With BLYP, we obtain for Al3Ga2Zn2(100) surface [C2/m] (17.1 Å thick layer) a work function Φ of 3.66 eV.
Calculations on Ga4Zn3Mg2(110) surface [Fmmm] (6.6 Å thick layer) with HISS (remark: doubtful: the cells may differ in a second way, such as a distortion that only some of them made, so their differences needn't come from the stated change) yield a work function Φ of 4.17 eV.
Calculations on Rh3Si(101) surface [I4/mcm] (10.8 Å thick layer) with DFT-r2SCAN yield a work function Φ of 4.86 eV.
Calculations on Sn6InCu3Au2(11-20) surface [R-3] (7.5 Å thick layer) with DFT-HSE06 yield a work function Φ of 4.37 eV.
With r²SCAN+SOC, we obtain for ThCr2Si2-type Fe2NpGe2(100) surface (4.0 Å thick layer) (remark: doubtful) a work function Φ of 4.46 eV.
With DFT-HSE06, we obtain for Sn4Cu(101) surface [P4/nbm] (8.6 Å thick layer) a work function Φ of 4.06 eV.
With EV93, we obtain for Ni2CoFe(11-20) surface [P-3m1] (4.9 Å thick layer) a work function Φ of 3.80 eV.
Calculations on Ag8Ge(100) surface [I4/mmm] (17.2 Å thick layer) with r²SCAN+SOC yield a work function Φ of 4.07 eV.
With SG4, we obtain for the (10-10) surface of CdHgS2 [R-3m] (4.7 Å film) (remark: doubtful) a work function Φ of 5.05 eV.
With DFT-PBEsol, we obtain for GaAu(100) surface [Pnma] (6.1 Å thick layer) a work function Φ of 4.45 eV.
Calculations on Zn2AuY3(11-20) surface [P-3m1] (5.0 Å thick layer) with DFT-r2SCAN yield a work function Φ of 3.46 eV.
Calculations on a (001)-oriented film of CuBaSe2 (approximately 9 Å thick, indexed in the unit cell of the ordered structure) with DFT (LDA) yield a work function Φ of 5.06 eV.
Calculations on the (010) surface of MnP-type WP [Pnma] (9.7 Å film) with DFT (LDA) yield a work function Φ of 4.74 eV.
With DFT-PBEsol, we obtain for Bi2Sn2Cu3Au(11-20) surface [P3m1] (4.3 Å thick layer) a work function Φ of 4.28 eV.
Calculations on PdPt4Ru(110) surface [P4/mmm] (7.7 Å thick layer) with optB88-vdW yield a work function Φ of 5.73 eV.
Calculations on InIr2Zr(100) surface [I4/mmm] (4.3 Å thick layer) with DFT-PBEsol yield a work function Φ of 4.27 eV.